DFT results

Within r²SCAN+U shifted to the HSE06 gap, FrMn(SeO4)2 (C2/m) is found to have a long-wavelength refractive index of 1.74, a high-frequency dielectric constant of 3.03, a n at 589 nm of 1.78, a birefringence Δn at long wavelengths of 0.087, a birefringence at a wavelength of 589 nm of 0.105 and a Vd of 24.
Within r²SCAN+rVV10, USI3 (Imma) is found to have an E_VBM − E_VBM(opposite spin) of 0.08 eV and a spin splitting between the conduction band edges of 0.70 eV.
RhPt2Ag (R-3m) was studied in r²SCAN, where its ε″ (interband, 0.5 eV) equals 140, its ε″ (interband, 0.75 eV) equals 110, its ε″ (interband, 1 eV) equals 58, its ε″ (interband, 1.25 eV) equals 35, its ε″ (interband, 1.5 eV) equals 25 and its ε″ (interband, 2 eV) equals 20.
PbCeV2O8 (I-4m2) was studied in r²SCAN, where its calculated spin-orbit-corrected direct band-gap energy equals 0.68 eV.
Within HSE, Li4CoIrO6 (C2) is found to have a calculated lowest direct bandgap of 1.56 eV.
Within r²SCAN+rVV10, LiSrSeBr (R-3m) is found to have a CBM effective mass of 0.59 m_0.
Sr4CrTaO8 (Cmmm) was studied in HSE, where its max abs(m) in Cr atomic spheres equals 2.40 μB.
BaRhZn2Ga (P4/mmm) was studied in r²SCAN, where its real part ε1 of the complex permittivity for 633 nm light equals 12 and its imaginary part of the relative permittivity at 633 nm equals 13.
Within r²SCAN+rVV10, C22H10Cl4N2 (P-1) is found to have an average net Bader charge per C atom of 0.11 e, an average net Bader charge per H atom of 0.07 e, an average net Bader charge per N atom of -1.23 e and an average net Bader charge per Cl atom of -0.16 e.
Within r²SCAN, PtZn5 (Cmmm) is found to have a bare conduction-electron plasma energy Ep of 7.92 eV, a smallest principal Drude plasma energy ħω_p of 7.57 eV, a first (lowest) plasmon energy of 14.29 eV, a localised surface plasmon Q factor (−ε1/ε2) for 633 nm light of 0.58, an opaque-surface solar absorptance α_sol of 24 % and a visible light transmission (VLT) through a 10 nm film of 20 %.
Ba2HfTaO6 (Fm-3m) was studied in r²SCAN, where its dNN(Ta–O) equals 2.03 angstrom, its dNN(Hf–O) equals 2.10 angstrom and its dNN(Ba–O) equals 2.92 angstrom.
Within r²SCAN, Mg4Pd2Au3 (C2/m) is found to have an average net Bader charge per Mg atom of 1.60 e, an average net Bader charge per Pd atom of -1.12 e and an average net Bader charge per Au atom of -1.39 e.
Within r²SCAN, YMgCu2Ge2 (P-3m1) is found to have an ε″ (interband, 0.5 eV) of 32, an ε″ (interband, 0.75 eV) of 17, an ε″ (interband, 1 eV) of 11, an ε″ (interband, 1.25 eV) of 10, an ε″ (interband, 1.5 eV) of 13 and an ε″ (interband, 2 eV) of 15.
Within r²SCAN, Na6HgF8 (Fm-3m) is found to have a valence-band separation Ev1 − Ev2 of 0.00 eV.
Cs2TaSI5 (I4mm) was studied in r²SCAN+rVV10, where its me* in the ab plane equals 0.70 m_0 and its c-axis electron effective mass equals 19 m_0.
RbK2GaSb2 (Ibam) was studied in r²SCAN+rVV10, where its formation energy from the elements equals -0.5 eV per atom.